Calculated properties

Rh2CoAl3 [P4/mmm], neutral Rh-on-Co antisite, 24-atom cell, from the pure elements by PET-OMat-S (machine-learned potential) -> energy of formation -0.90 eV
Sc<sub>3</sub>Sb<sub>2</sub>Te [#194], neutral Te antisite on the Sc site (TeSc) (next to 6 Sb), supercell size: 48 atoms, reference: pure elements by r2SCAN meta-GGA -> energy of formation 5.19 eV
TaNb<sub>5</sub>As<sub>2</sub>P<sub>4</sub> [#1], neutral Ta vacancy (VTa), supercell size: 48 atoms, reference: pure elements by optB88-vdW (remark: doubtful: it includes the strain energy of another functional's geometry) -> energy of formation 4.09 eV
Cd<sub>6</sub>ZnS<sub>2</sub>Se<sub>5</sub> [#160], neutral Cd vacancy (VCd) (site 1 of 6), supercell size: 42 atoms, reference: pure elements by HSE06 hybrid DFT (remark: doubtful: it includes the strain energy of another functional's geometry) -> energy of formation 4.36 eV
ScZr9In2 [P4/mmm], neutral Sc-on-In antisite, 24-atom cell, from the pure elements by AM05 (remark: doubtful: it includes the strain energy of another functional's geometry) -> energy of formation 1.33 eV
ZrFe<sub>5</sub>Ga<sub>7</sub> [#5], neutral Ga vacancy (VGa) (next to 4 Fe and 6 Ga), supercell size: 26 atoms, reference: pure elements by r²SCAN+rVV10 (remark: doubtful: it includes the strain energy of another functional's geometry) -> energy of formation 1.46 eV
V<sub>3</sub>WMo<sub>4</sub> [#123], neutral vanadium vacancy (Vac<sub>V</sub>) (site 2 of 3), supercell size: 32 atoms, reference: pure elements by HSE06 hybrid DFT (remark: doubtful: it includes the strain energy of another functional's geometry) -> energy of formation 4.66 eV
Sb<sub>2</sub>Te<sub>5</sub>, neutral Te vacancy (VTe) (3-fold site) in a sheet, in the antimony-rich limit, using a cell of 35 atoms by PET-OMat-S (machine-learned potential) -> energy of formation 0.72 eV
HfAsO<sub>4</sub>F [#12], neutral As vacancy (VAs), supercell size: 28 atoms, reference: pure elements by SevenNet-0 (machine-learned potential) -> energy of formation 8.72 eV
Ca<sub>2</sub>Cu<sub>4</sub>ZnGe<sub>3</sub> [#115], neutral Zn antisite on the Ca site (ZnCa), supercell size: 30 atoms, reference: pure elements by MACE-MPA-0 (machine-learned potential) (remark: doubtful) -> energy of formation 2.80 eV
SrZnSi [#194], neutral Sr vacancy (VSr), supercell size: 24 atoms, reference: pure elements by mBEEF (remark: doubtful: it includes the strain energy of another functional's geometry) -> energy of formation 3.45 eV
Mg<sub>3</sub>LaAl<sub>8</sub> [#143], neutral Mg antisite on the Al site (MgAl) (site 2 of 4), supercell size: 36 atoms, reference: pure elements by HSE06 hybrid DFT (remark: doubtful: it includes the strain energy of another functional's geometry) -> energy of formation 0.46 eV
GaAl3PAs3 [P3m1], neutral Ga vacancy, 32-atom cell, from the pure elements by DFT-LDA (remark: doubtful: it includes the strain energy of another functional's geometry) -> energy of formation 3.61 eV
InGa7As2Sb6 [P1], neutral Ga vacancy (site 1 of 7), 32-atom cell, from the pure elements by SG4 (remark: doubtful: it includes the strain energy of another functional's geometry) -> energy of formation 1.96 eV
Zr<sub>8</sub>C<sub>3</sub>N<sub>5</sub> [#8], neutral Zr vacancy (VZr) (site 3 of 8), supercell size: 48 atoms, reference: pure elements by HSE06 hybrid DFT (remark: doubtful: it includes the strain energy of another functional's geometry) -> energy of formation 5.64 eV
Ba<sub>2</sub>Pd<sub>6</sub>SiP [#166], neutral native P interstitial (P<sub>i</sub>), supercell size: 30 atoms, reference: pure elements by DFT-LDA (remark: doubtful: it includes the strain energy of another functional's geometry) -> energy of formation -0.08 eV
ordered Ga<sub>0.75</sub>Al<sub>0.25</sub>P<sub>0.625</sub>As<sub>0.375</sub> [#6], neutral native P interstitial (P<sub>i</sub>), supercell size: 32 atoms, reference: pure elements by MS2 (remark: doubtful: it includes the strain energy of another functional's geometry) -> energy of formation 3.30 eV
ZrGe<sub>2</sub>Si<sub>3</sub>N<sub>8</sub> [#9], neutral Si antisite on the Ge site (SiGe) (site 1 of 2), supercell size: 28 atoms, reference: pure elements by r2SCAN meta-GGA -> energy of formation -2.24 eV
Ba<sub>2</sub>AuGa<sub>3</sub>Al<sub>4</sub> [#115], neutral Al antisite on the Ga site (AlGa) (4-fold site), supercell size: 30 atoms, reference: pure elements by BEEF-vdW (remark: doubtful: it includes the strain energy of another functional's geometry) -> energy of formation 0.20 eV
InGa<sub>6</sub>P<sub>2</sub>As<sub>5</sub> [#44], neutral As vacancy (VAs) (site 1 of 5), supercell size: 28 atoms, reference: pure elements by GGA-PBEsol -> energy of formation 2.35 eV
ordered PtS<sub>0.6</sub>Se<sub>1.2</sub>Te<sub>0.2</sub> [#156], neutral Se vacancy (VSe) (site 5 of 6), supercell size: 45 atoms, reference: pure elements by HSE06+D3(BJ) (remark: doubtful: it includes the strain energy of another functional's geometry) -> energy of formation 2.54 eV
Ga4NAs3 [Amm2], neutral Ga vacancy (next to 2 N), 32-atom cell, from the pure elements by MACE-MPA-0 (machine-learned potential) -> energy of formation 1.32 eV
TaV<sub>2</sub>W<sub>3</sub> [#123], neutral vanadium vacancy (Vac<sub>V</sub>), supercell size: 24 atoms, reference: pure elements by HSE06 hybrid DFT (remark: doubtful: it includes the strain energy of another functional's geometry) -> energy of formation 4.54 eV
SrLaRu<sub>2</sub>Si<sub>2</sub> [#99], neutral Ru vacancy (VRu), supercell size: 24 atoms, reference: pure elements by rSCAN (remark: doubtful: it includes the strain energy of another functional's geometry) -> energy of formation 2.32 eV
Y<sub>4</sub>GaTeSe<sub>2</sub> [#10], neutral Ga antisite on the Se site (GaSe) (site 2 of 2), supercell size: 32 atoms, reference: pure elements by HSE06 hybrid DFT (remark: doubtful: it includes the strain energy of another functional's geometry) -> energy of formation 2.74 eV
ZrZnInAl [#47], neutral In antisite on the Al site (InAl), supercell size: 32 atoms, reference: pure elements by GGA-PBEsol -> energy of formation 0.34 eV
Sn<sub>5</sub>Ge<sub>3</sub>Si<sub>4</sub> [#1], neutral Si vacancy (VSi) (next to 2 Si and 2 Sn), supercell size: 24 atoms, reference: pure elements by r2SCAN meta-GGA (remark: doubtful) -> energy of formation 1.64 eV
ordered Hf<sub>2.5</sub>Ti<sub>2.5</sub>Ge<sub>3</sub> [#38], neutral Hf vacancy (VHf) (next to 5 Ge, 5 Hf and 5 Ti), supercell size: 32 atoms, reference: pure elements by r²SCAN+SOC (remark: doubtful: it includes the strain energy of another functional's geometry) -> energy of formation 3.21 eV
NbW2Mo2S10, neutral S vacancy (next to 2 Mo and 1 W) in a sheet, 30-atom cell, from the pure elements by HSE06 hybrid DFT (remark: doubtful: it includes the strain energy of another functional's geometry) -> energy of formation 2.90 eV
NiGaSn [#216], neutral native Sn interstitial (Sn<sub>i</sub>), supercell size: 24 atoms, reference: pure elements by GGA-PBEsol -> energy of formation 2.72 eV
Sc3Zr3FeBi2 [P-62m], neutral Sc-on-Zr antisite, 27-atom cell, from the pure elements by r²SCAN+SOC (remark: doubtful: it includes the strain energy of another functional's geometry) -> energy of formation -0.50 eV
ordered Sn<sub>0.25</sub>Si<sub>0.25</sub>Ge<sub>0.5</sub> [#26], neutral Si antisite on the Sn site (SiSn) (site 2 of 2), supercell size: 32 atoms, reference: pure elements by GAM (remark: doubtful: it includes the strain energy of another functional's geometry) -> energy of formation -0.57 eV